Calculated properties

When a P atom (in Cl2P; bonded to 2 Cl, and to Si of the surface) of reacted PCl3 (split into Cl2P (on Si) and Cl (on Si)) on Si(100)-(2×1):H with H–Si–Si–H dimers (coverage 0.85 × 10¹⁴ cm⁻²) is calculated with r2SCAN on r2SCAN+rVV10 geometries (remark: other products may be lower; less sure, as electrons probably drifted into a level that the hole pulls down), the Bader charge of P (with the core hole, counting its charge) is 0.25 e and the adsorbate's gain of Bader electrons with the core hole (which overstates the charge transfer) is 0.44.